DFT results

r2SCAN run on wurtzite BeO [P63mc], F on O's site next to a vacancy of O, charge -1 (remark: leaves out electrons in basins with no nucleus) finished: Bader charge of Be (one atom 1.2 Å from the defect's centre, the lower in value of 2 sorts there) = 1.45 e, Bader charge of Be (one atom 1.2 Å from the defect's centre, the higher in value of 2 sorts there) = 1.62 e, Bader charge of Be (mean over 2 atoms 2.1 Å from the defect's centre) = 1.67 e, Bader charge of O (mean over 2 atoms 2.3 Å from the defect's centre) = -1.73 e, Bader charge of O (mean over 2 atoms 2.4 Å from the defect's centre) = -1.76 e, Bader charge of Be (mean over 2 atoms 2.6 Å from the defect's centre) = 1.72 e
optB88-vdW on rev-vdW-DF2 geometries run on bare monoclinic ZrO2(001), ordered monolayer of the thiol C6H6S (R-SH → RS* + H*, R = phenyl, H* on a surface anion), 2.48 molecules per nm², 2 per cell (remark: not checked against measurements; the surface may rebuild to a lower form) finished: reaction energy per molecule (from the uncoated surface and the gas, negative if favourable) = -1.90 eV